First-principles data

Cu2B2Se3S [C2] | HSE06 | calculated E_gap 2.36 eV
HfZrSb [I4/mmm] | r²SCAN | net spin moment 0.00 μ_B/atom
Li2ZnSiTe4 [I-42m] | HSE06 | calculated direct band gap 1.82 eV
Sr3In(BO3)3 [R-3] | r²SCAN | heat of formation -2.86 eV atom⁻¹